DFT results

## CsCuCdSe2 (Cmme), I substituting for Se, 1 in 12
r²SCAN results
remark: doubtful: the moment doesn't fit the electron count, so bands are partly filled on this k-mesh
calculated widest gap in the density of states around E_F: 0.640 eV
calculated E_LUMO − E_HOMO: 0.000 eV